Simulation summary

Calculations on HfCr6P4 (space group P-6m2) with r²SCAN yield a total spin moment (SOC included) of 0.69 μB per formula unit.